First-principles data

* Al5 Ni1 in #123: DFT (PBEsol) bulk modulus K 99 GPa